Ta solute at the Σ7(321)[$\bar{1}$11] STGB of fcc Rh, solute coverage of one atom per 0.81 nm² by RPBE (remark: the same calculation in r2SCAN missed its lab check) -> solute segregation energy to the lowest-energy site from a substitutional site in bulk Rh (negative if bound) -0.05 eV